First-principles data

r²SCAN+rVV10 gives the band of the antisymmetric C-H stretch of CH3 bonded to N (the higher in wavenumber of 2 such; 2 modes per cell) at the reacting site after the step O-Mo(NMe2)3* → O-MoH(NMe2)2* + MeN=CH2 (earlier: Mo(NMe2)4 binds at O-H and loses NMe2 as HNMe2) on SiO₂(101) (α-cristobalite, 4.9 single silanols/nm²) (simulation cell of 1.6 nm²) (remark: not checked against measurements; the product may have lower forms) an IR band intensity per simulation cell (electric field along the surface normal) of 2.3 km/mol.